Formula, Case, Functional, Remark, Internuclear distance of the aluminum-oxygen bond [Å], Internuclear distance of the aluminum-carbon bond [Å], Closest Al–N contact distance to the surface [Å], d_max(Al–N_surf) [Å], Height z (z = 0 at the top heavy atom of the adsorbate-free surface) [Å]
clean AlN(10-10) slab, "Al atom (in C4H10AlO; bonded to O and C, and to 2 N of the surface) of reacted AlMe2(OiPr) (split into C4H10AlO (on Al and N) and CH3 (on Al)), surface coverage 0.59 nm⁻²", r2SCAN+rVV10, other products may be lower, 1.88, 1.94, 1.89, 2.15, 1.4